Crystal	Functional	In-Br distance (new bond in the first product) [Å]	In-Br Mayer bond order (new bond in the first product)	Hirshfeld charge on the In in the first product [e]	H-Cl distance (new bond in the second product) [Å]	H-Cl Mayer bond order (new bond in the second product)
gas-phase reaction InCl$_3$ + HBr → InBrCl$_2$ + HCl	ωB97X-D3(BJ)	2.41	1.08	0.63	1.28	0.99